Simulation summary

crystal; case; functional; remark; result
SiH₃Cl on clean Si(100)-p(2×2) with buckled dimers; coverage 0.85 × 10¹⁴ cm⁻², molecular state; r2SCAN+rVV10; at best metastable, as a reacted form is lower in r2SCAN+rVV10; "shortest bond from adsorbate Cl to surface Si 2.61 Å; largest change in Si-Cl bond length on adsorption 0.056 Å; largest change in Si-H bond length on adsorption -0.004 Å"
HfCl₄ on the bare (11-20) face of 4H-SiC; coverage 0.93 × 10¹⁴ cm⁻², molecular state; r2SCAN+rVV10; -; "shortest bond from adsorbate Cl to surface Si 2.21 Å; shortest bond from adsorbate Hf to surface C 2.17 Å; largest change in Hf-Cl bond length on adsorption 0.286 Å"